Computed values

Within PBEsol, SrV₂O₆ in No. 12 is found to have a Sr-site bond length averaged over the 6 nearest neighbours of 2.466 angstrom.